First-principles data

Compound; System; Theory; Mean length of its Ge-O bonds to the surface (before the kick) [Å]; Bader charge of the kicked Ge (before the kick) [e]; Mean Bader charge of the O bonded to it (before the kick) [e]
uncovered rutile GeO2(110) surface; recoil ejection of Ge from the surface, Ge bonded to 6 O atoms of the slab and 1.09 Å lower than the highest atom, initial velocity along the outward normal, 1.07 nm² supercell, T = 0 K; r2SCAN; 1.92; 2.37; -1.18